Computed values

[r2SCAN ΔSCF on r2SCAN+rVV10 geometries] pristine Ir(111), surface Ir atom (bonded to 9 Ir, and to Zn of the adsorbate; level with the adsorbate-free surface's top heavy atom; one of 3 alike) beside reacted ZnEt2 (split into C2H5Zn (on Ir) and C2H5 (on Ir)), areal coverage of 0.98 per square nanometer (remark: its lab check passed, but had no case like this; other products may be lower): core-level Ir 4f7/2 binding energy (from the Fermi level, calibrated to one measured line) = 60.32 eV, core-level Ir 4f7/2 binding-energy shift (relative to the substrate's own line) = -0.48 eV, initial-state part of the Ir 4f7/2 shift (relative to the substrate's own line) = -0.53 eV, final-state (screening) part of the Ir 4f7/2 shift (relative to the substrate's own line) = 0.05 eV